Crystal & Symmetry & System & Theory & Mössbauer quadrupole splitting of gold [mm/s] & Electric field gradient (EFG) Vzz at gold nuclei [×10²¹ V/m²] & Gold electric field gradient (EFG) asymmetry parameter \\
\hline
Ag7Au2In2 & C2/m & 197Au Mössbauer spectrum & r2SCAN & 1.42 & 13.4 & 0.04 \\